Calculated properties

formula; space group; functional; net moment [μB/atom]
Mg(VO)2(PO4)2; C2/m; r2SCAN+U; 0.0